First-principles data

When the silver mercury indium selenide AgHg$_2$InSe$_4$ [I$\bar{4}$2m, tetragonal] is calculated with HISS, the electron effective mass is 0.07 m₀.
We ran rVV10 on SnB$_2$O$_3$F$_2$ [P31m, trigonal] and found that its electron effective mass is 1.08 m₀.
When KNaZn2P2 [P-3m1] is calculated with GGA-PBEsol, the electron effective mass is 0.14 m₀.
We ran TASK on Pb$_3$CdS$_2$Se$_2$ [R$\bar{3}$m, rhombohedral] and found that its electron effective mass is 0.28 m₀.
When KMgSbCl$_6$ [P312, trigonal] is calculated with PBEsol+D3 (remark: doubtful), the electron effective mass is 0.97 m₀.
We ran revTPSS on ordered In$_{0.5}$Ga$_{0.5}$Te$_{0.5}$S$_{2.5}$ [P1, triclinic] (remark: doubtful) and found that its electron effective mass is 1.18 m₀.
When KSbTe2 [R3m] is calculated with GGA-PBEsol, the electron effective mass is 0.14 m₀.
We ran LDA on Sr$_2$SiN$_2$F$_2$ [P$\bar{3}$m1, trigonal] and found that its electron effective mass is 0.52 m₀.
We ran GGA-PBEsol on the barium palladium oxide BaPdO$_3$ [P6$_3$22, hexagonal] (remark: doubtful) and found that its electron effective mass is 1.87 m₀.
We ran GGA-PBEsol on the potassium scandium niobium oxide K$_3$ScNb$_2$O$_8$ [P$\bar{3}$m1, trigonal] and found that its electron effective mass is 1.01 m₀.
When the potassium lutetium niobium oxide K$_3$LuNb$_2$O$_8$ [P$\bar{3}$m1, trigonal] is calculated with LDA, the electron effective mass is 1.00 m₀.
We ran WC on BeCd2HgTe4 [I-42m] and found that its electron effective mass is 0.06 m₀.
We ran r²SCAN on In$_3$BP$_3$Sb [Amm2, orthorhombic] and found that its electron effective mass is 0.08 m₀.
We ran HSE06+D3(BJ) on ordered Al$_{0.75}$Ga$_{0.25}$Te$_{0.5}$Se$_{0.25}$S$_{0.25}$ [Cm, monoclinic] (remark: doubtful) and found that its electron effective mass is 0.37 m₀.
We ran GGA-PBEsol on AuAsO4 [I-4] and found that its electron effective mass is 1.90 m₀.
We ran r²SCAN on ordered Cd$_{0.75}$Zn$_{0.25}$Te [R3m, rhombohedral] and found that its electron effective mass is 0.10 m₀.